DFT results

rVV10 run on CrAlO2Cl2 (space group Pmm2) finished: magnetic moment = 0.5 μB per atom
PBEsol run on ThPd₂Si₂, (100) surface slab, about 10 Å thick, with Mn for the outermost Pd finished: magnetic moment = 0.5 μB per atom
r²SCAN run on CuCrSe₂ (space group R3m, No. 160) finished: magnetic moment = 0.8 μB per atom
PBEsol run on Ni (space group Fm-3m), (110) surface, 14.7 Å film (remark: doubtful) finished: magnetic moment = 0.6 μB per atom
PBE run on VMnP (space group P4/nmm, No. 129) finished: magnetic moment = 0.4 μB per atom
PBEsol run on (100)-oriented MnP surface (space group Pnma, No. 62), 7.7 Å film finished: magnetic moment = 0.8 μB per atom
r2SCAN+rVV10 run on CdFeBr₄ (space group C2/m, No. 12), 2D slab, 1 layer finished: magnetic moment = 0.7 μB per atom
optB86b-vdW run on NaTiWO4 (space group P3m1), sheet, 2 layers finished: magnetic moment = 0.1 μB per atom
PBEsol run on (001)-oriented MoFe₂B₄ surface (space group Immm, No. 71), 18.8 Å film finished: magnetic moment = 0.3 μB per atom
PBEsol run on (100)-oriented FeCoB₂ surface (space group Pmn2₁, No. 31), 6.0 Å film finished: magnetic moment = 0.3 μB per atom
LDA run on (112̄0)-oriented MnSiSb₂ surface (space group P3m1, No. 156), 8.1 Å film finished: magnetic moment = 0.8 μB per atom
r2SCAN+rVV10 run on tetragonal FeTe (space group P4/nmm, No. 129), 2D slab, 3 layers finished: magnetic moment = 1.2 μB per atom
PBE+D3(BJ) run on WHfMoReSe₈ (space group Pmm2, No. 25) finished: magnetic moment = 0.0 μB per atom
LDA run on MnBiInTe₄ (space group R3m, No. 160) finished: magnetic moment = 0.7 μB per atom
PBE run on NaGdO2 (space group I41/amd), (001) surface, 8.0 Å film finished: magnetic moment = 1.8 μB per atom
WC run on SbVSe₄, 2D slab finished: magnetic moment = 0.1 μB per atom
LDA run on CsCl-type CoSi (space group Pm-3m) finished: magnetic moment = 0.1 μB per atom
PBEsol run on Fe₂CoNi (space group P4/mmm, No. 123) finished: magnetic moment = 2.0 μB per atom
TASK run on Co₃Cl₅Br (space group Cm, No. 8) finished: magnetic moment = 1.0 μB per atom
PBEsol run on (112̄0)-oriented CoAg surface (space group P6̄m2, No. 187), 6.7 Å film finished: magnetic moment = 0.8 μB per atom
PBEsol run on (001)-oriented rock-salt MnO surface (space group Fm3̄m, No. 225), 8.7 Å film (remark: not the ground state) finished: magnetic moment = 2.4 μB per atom
PBEsol run on CrVO3 (space group R3c) (remark: not the ground state) finished: magnetic moment = 1.0 μB per atom
PBEsol run on (112̄0)-oriented Co₂PtNi₂ surface (space group R3m, No. 160), 6.4 Å film finished: magnetic moment = 1.1 μB per atom
PBEsol run on Na2MnCl4 (space group Pbam), (010) surface, 11.7 Å film finished: magnetic moment = 0.7 μB per atom
LDA+U run on NiTiO₂Br₂ (space group Pmm2, No. 25), 2D slab, 1 layer finished: magnetic moment = 0.3 μB per atom
PBEsol run on (112̄0)-oriented CrPtTe₂ surface (space group P3̄m1, No. 164), 8.4 Å film finished: magnetic moment = 0.8 μB per atom
BLYP run on (110)-oriented L10 FePd surface, 5.7 Å film finished: magnetic moment = 1.7 μB per atom
LDA run on VCrF₆ (space group R3̄, No. 148) finished: magnetic moment = 0.6 μB per atom
r²SCAN run on BaSrZrMnO6 (space group Pmmm) (remark: not the ground state) finished: magnetic moment = 0.3 μB per atom
PBE run on L12 AlFe3 (space group Pm-3m), (111) surface, 6.2 Å film finished: magnetic moment = 1.6 μB per atom
vdW-DF-C09 run on (110)-oriented L10 NiPt surface (space group P4/mmm, No. 123), 11.4 Å film finished: magnetic moment = 0.5 μB per atom
r²SCAN run on Mn2Sb (space group P4/nmm), (100) surface, 9.7 Å film (remark: not the ground state; doubtful: the cells may differ in a second way, such as a distortion that only some of them made, so their differences needn't come from the stated change) finished: magnetic moment = 2.2 μB per atom